DFT results

formula	space group	method	density ρ [g/cm3]	E_hull (compound itself excluded from the hull) [meV per atom]	cohesive energy E_c [eV atom⁻¹]
Na2MgCl4	Pbam, No. 55	r2SCAN+rVV10	2.33	5	3.50